Calculated properties

compound	system	method	remark	result
fluorinated wurtzite ZnO(10-10), with 11.9 F per nm²	Al atom (in C2H6Al; bonded to 2 C, and to F and O of the surface) of reacted AlMe2Cl (split into C2H6Al (on F, O and Zn) and Cl (on Zn)), coverage 0.75 per nm²	r2SCAN on r2SCAN+rVV10 geometries	the surface is metastable, as it has a lower form; other products may be lower	Bader atomic charge q(Al) in the electronic ground state 2.39 e; net Bader charge of the core-ionized aluminum atom, core-hole charge included 2.60 e; change in adsorbate Bader electron population from the ground state to the core-hole state (overestimates electron transfer) 0.32
tetragonal (P42/nmc) Hf0.5Zr0.5O2 with Ca on 3.12% of the cation sites and W on 3.12% of the cation sites	stress-free, one quasi-random Hf15Zr15CaWO64 cell	r2SCAN+rVV10	-	effective coordination number of tungsten 4.2; average bond length of W 1.830 Å; effective coordination number of oxygen 3.2; average bond length of O 2.128 Å
reactant complex of the gas-phase oxidative addition TaHCp2 + SiH4 → TaH2(SiH3)Cp2	triplet electronic state	ωB97M-V//ωB97X-D3(BJ)	not checked against measurements; strong spin-orbit coupling is left out	ΔH(298 K) relative to separated reactants -10.0 kJ mol⁻¹
fluorinated monoclinic ZrO2(-111), with 18.0 F per nm²	reaction Zr* + 4 F* + 4 CH3OH(g) → Zr vacancy + Zr(OCH3)4(g) + 4 HF(g) at a top Zr atom (originally bonded to 6 F; already out on the surface, 6.4 Å from its lattice site), in a rebuilt form of the surface, 1.33 nm² cell	HSE06-D3(BJ)//r2SCAN+rVV10	r2SCAN+rVV10 missed its lab check on which materials etch; the surface has many rebuilt forms, and lower ones may exist; the surface is metastable, as it has a lower form	energy change of the overall reaction per etched atom 4.19 eV
gaseous MoO2(NMe2)	name: (dimethylamido)dioxomolybdenum	G0W0@ωB97X-D3(BJ)//ωB97X-D3(BJ)	not checked against measurements	binding energy of occupied level 1, counted from the highest, with levels of like energy grouped 8.5 eV; binding energy of occupied level 2, counted from the highest, with levels of like energy grouped 10.0 eV; binding energy of occupied level 3, counted from the highest, with levels of like energy grouped 10.7 eV; binding energy of occupied level 4, counted from the highest, with levels of like energy grouped 11.2 eV; binding energy of occupied level 5, counted from the highest, with levels of like energy grouped 12.0 eV; binding energy of occupied level 6, counted from the highest, with levels of like energy grouped 12.9 eV
gaseous Ta(NEtMe)	name: (ethylmethylamido)tantalum	G0W0@ωB97X-D3(BJ)//ωB97X-D3(BJ)	not checked against measurements	binding energy of occupied level 7, counted from the highest, with levels of like energy grouped 11.7 eV; binding energy of occupied level 8, counted from the highest, with levels of like energy grouped 12.7 eV; binding energy of occupied level 9, counted from the highest, with levels of like energy grouped 13.3 eV; binding energy of occupied level 10, counted from the highest, with levels of like energy grouped 14.1 eV; binding energy of occupied level 11, counted from the highest, with levels of like energy grouped 14.3 eV; binding energy of occupied level 12, counted from the highest, with levels of like energy grouped 15.0 eV
Y_Ta substitutional defect in amorphous Ta39Al14N47	mean of the per-site values	PBEsol on r2SCAN geometries	not checked against measurements; a learned potential made the glass; some hops don't start from their lowest state; sites were chosen for an easy hop of the host's atom	energy gained on bringing a Ta vacancy from far away to a neighbouring site 0.18 eV; ΔE‡ for the hop into a neighboring Ta vacancy 0.88 eV; excess activation energy of vacancy-mediated hopping over Ta's own (hop barrier difference less vacancy binding) -1.09 eV
amorphous oxide with a metal composition of In:Ga:Zn = 3:2:1	O atom (bonded to 2 In, 1 Ga and 1 Zn at 1.89 to 2.49 Å), pristine, quenched model 3	LAK on r2SCAN geometries	such values missed their lab check; a learned potential made the glass; the sign means little, as η is near 1	¹⁷O C_Q -2.28 MHz
Al(111) (clean surface)	ordered monolayer of the carboxylic acid C7HF5O2 (R-COOH → RCOO* + ½ H2, R = pentafluorophenyl), 3.63 molecules/nm², 2 per cell	rev-vdW-DF2	-	number of adsorbate–surface bonds averaged over the molecules 2 per molecule; avg. bond length, adsorbate O to substrate Al 1.90 Å
amorphous In-Ga-Zn oxide (In:Ga:Zn = 1:3:6)	O atom (bonded to 2 Ga and 1 Zn; 1.85 Å from the defect) at interstitial H (charge +1; as a hydroxyl; nearest metals Zn at 2.4 Å, Zn at 2.4 Å, Zn at 2.5 Å, In at 2.8 Å and Ga at 2.8 Å)	LAK on r2SCAN geometries	such values missed their lab check; a learned potential made the glass; includes a lasting rearrangement of the glass	¹⁷O C_Q 3.45 MHz
tetragonal (P42/nmc) Hf0.5Zr0.5O2 with Y on 6.25% of the cation sites and Cl on 3.12% of the anion sites	stress-free, one quasi-random Hf15Zr15Y2O62Cl2 cell	LDA	not checked against measurements; the tetragonal cell is distorted, and is tetragonal only on average	mean optical dielectric constant 5.33
bare (111)-oriented Ir	band of the antisymmetric Ir-N stretch of NH2 bonded to two Ir (2 modes per cell) at the reacting site after the step N2H4 → NH2* + NH2* (N2H4 dissociates at its N-N bond), in-plane cell area of 1.0 nm²	r2SCAN+rVV10	such values missed their lab check in r2SCAN+rVV10; the product may have lower forms	intensity-weighted mean harmonic frequency 392 cm-1; vibrational wavenumber in the harmonic approximation with hydrogen exchanged for deuterium 360 cm-1